Calculated properties

When W occupying an Al site at the coincidence-site-lattice Σ9 (221)[1-10] symmetric tilt boundary in CsCl-type RuAl (most energetically favourable site, 1 impurity atom per 0.80 nm²) is calculated with r²SCAN, the distance between the tungsten solute and its closest ruthenium neighbor is 2.49 Å, the distance between the tungsten solute and its closest aluminum neighbor is 2.83 Å, the atoms-in-molecules (AIM) charge of the W solute atom is 0.80 e and the Voronoi volume of the W solute is 14.3 Å3.